Computed values

| Compound | Space group | System | Theory | Result |
|---|---|---|---|---|
| SnHfSrBaO6 | F-43m | - | DFT-PBEsol | electron effective mass 0.35 mₑ |
| AlGaB2N4 | Cm | uniaxial [001] strain of +3% | MACE-MPA-0 (machine-learned potential) | atomic volume 8.5 Å3/atom |
| LuAlO3 | P63/mmc | - | DFT-r2SCAN | hole effective mass mh* harmonically averaged over directions 1.209 mₑ |
| Sb2Se2Te | - | sheet | DFT (LDA) | a-axis lattice constant 4.051 Å; average nearest-neighbour interatomic distance 2.878 Å; z_max − z_min of the atomic positions 6.901 Å; shortest Sb nearest-neighbour distance 2.777 Å; longest Sb bond length in the first coordination shell 2.963 Å |
| CaNi2As2O8 | R-3 | - | PBE+U | E_f -1.87 eV per atom |
| SnSi3C4 | P3m1 | (0001) biaxial strain, ε∥ = +2.25%, ε⊥ = 0 | DFT-PBE | average nearest-neighbour interatomic distance 1.933 Å; shortest Si nearest-neighbour distance 1.872 Å; longest Si bond length in the first coordination shell 1.995 Å |
| MoMnN2 | P63/mmc | - | DFT (LDA) | a-axis lattice constant 2.799 Å; cell length c 10.38 Å; D_calc 8.440 g/cm³; average nearest-neighbour interatomic distance 2.052 Å |
| Te6O11Br2 | Cmcm | strained +1.5% in shear between [001] and [010] | DFT-r2SCAN | hole effective mass mh* harmonically averaged over directions 1.119 mₑ; ΔE vs. the undeformed cell 0.290 meV per atom; τ 0.351 GPa |